Simulation summary

MnNi2Pd8 (C2/m) by r2SCAN => field gradient Vzz (Mn) -0.72 ×10²¹ V/m², field gradient's asymmetry (Mn) 0.69, quadrupole coupling size (Mn) 5.77 MHz, highest NQR line (Mn) 1.61 MHz, field gradient Vzz (Ni) 2.68 ×10²¹ V/m², field gradient's asymmetry (Ni) 0.81
FePd5S (P4/mmm, no. 123) by r2SCAN + spin-orbit coupling => orbital moments (spins along a, Fe) 0.064 μB
V6Cr5Fe (Immm) by r2SCAN + spin-orbit coupling => magnetic anisotropy constant 0.031 MJ/m³, magnetic anisotropy energy 0.0024 meV per magnetic atom, magnetic anisotropy field 0.37 T, magnetic hardness parameter 0.94, bound on the energy product 9 kJ/m³
C24H12I4N2 (P-1, no. 2) by r2SCAN+rVV10 => mean Bader charge (H) 0.05 e
NiCu (Pnma) by r2SCAN + spin-orbit coupling => magnetic anisotropy constant 0.29 MJ/m³, magnetic anisotropy energy 0.039 meV per magnetic atom, magnetic anisotropy field 2.8 T, magnetic hardness parameter 2.34, bound on the energy product 13 kJ/m³
Sb2TeSe2 (R3m), F on Se's site, site 3a at 0 0 0.83 by r2SCAN+rVV10 with HSE06 band edges => transition level above valence band (+1/-1) 0.52 eV, transition level below conduction band (+1/-1) 0.12 eV
CaLa2MgIr (P4/mmm, no. 123), 193Ir nuclear gamma resonance (NGR) spectrum by r2SCAN => quadrupole splitting (Ir) -8.16 mm/s, field gradient Vzz (Ir) -52.9 ×10²¹ V/m², field gradient's asymmetry (Ir) 0.00
RbHgFe2I8 (P1, no. 1) by r2SCAN+U+rVV10 => magnetic moment 0.00 μB per atom
Na2CuP (Cmcm, no. 63) by GW (G₀W₀@r2SCAN) => calculated band gap 1.47 eV
Ti6ZnAl2 (C2/m, no. 12) by r2SCAN => electrons outside the atoms per formula unit 0.31
CdZn4Se5 (R3m, no. 160) by r2SCAN + spin-orbit coupling => undoped Seebeck coefficient with scattering by density of states (600 K) -1078 μV/K
Na2SrPaF8 (I-4m2, no. 119) by r2SCAN => calculated band gap with spin-orbit coupling 0.70 eV
CrPaOsO6 (P-31c, no. 163) by r2SCAN+U => quadrupole coupling size (Os) 611 MHz, highest NQR line (Os) 327 MHz
RbEuIrH6 (F-43m) by r2SCAN+U => Curie temperature 2.8 K, mean field temperature 3.5 K, Curie Weiss temperature 3.5 K, magnon bandwidth 0.35 meV, spin wave stiffness 1.3 meV Å², exchange stiffness 0.03 pJ/m
WN(10-10) (P-6m2) on Bi12SiO20(110) (I23) by r2SCAN+rVV10 with HSE06 band edges (remark: this method failed a lab check: a barrier's change between two metals on one substrate) => electron barrier 1.86 eV
Fr2CoCl5 (I4mm, no. 107) by r2SCAN+U+rVV10 => magnetisation 0.087 T
CaAl2SiO6 (Cc), Mn on Al's site, site 4a at 0.3 0.4 0.97, in the growth that favours it most by r2SCAN with HSE06 band edges (remark: further charges may be stable) => formation energy with Fermi level at valence band top (charge +4) -2.49 eV, formation energy with Fermi level at valence band top (charge +3) -3.19 eV, formation energy with Fermi level at valence band top (charge +2) -3.33 eV, formation energy with Fermi level at valence band top (charge +1) -1.79 eV, formation energy with Fermi level at valence band top (charge 0) 1.31 eV
monoclinic scandium sesquioxide by r2SCAN => electron polaron mass 8.8 m_e, hole polaron mass 4.7 m_e
Zr2Ir2Ge (C2/c, no. 15) by r2SCAN => field gradient Vzz (Ir) 29.1 ×10²¹ V/m², field gradient's asymmetry (Ir) 0.80
NiPdCu2 (P4/mmm) by r2SCAN + spin-orbit coupling => magnetic anisotropy constant -0.97 MJ/m³, magnetic anisotropy energy -0.29 meV per magnetic atom
Ra2LaIrO6 (Fm-3m, no. 225) by r2SCAN => spin wave stiffness 474 meV Å², exchange stiffness 2.3 pJ/m
Ag2CuAuF6 (P-1, no. 2), 197Au nuclear gamma resonance (NGR) spectrum by r2SCAN => quadrupole splitting (Au) 0.63 mm/s, field gradient Vzz (Au) 5.71 ×10²¹ V/m², field gradient's asymmetry (Au) 0.51
interface between Cu(111) and rutile-structured TiO2(110) by r2SCAN+rVV10 (remark: this method failed a lab check: a work of adhesion's change between two substrates) => work of separation 0.86 J/m², work of adhesion (at most twice the metal's surface energy) 0.86 J/m², contact angle 122 degrees
indium monoarsenide (InAs), Mn substitutional on In (MnIn), in the growth regime where the defect forms most readily by r2SCAN+rVV10 with HSE06 band edges => formation energy with Fermi level in mid gap 0.99 eV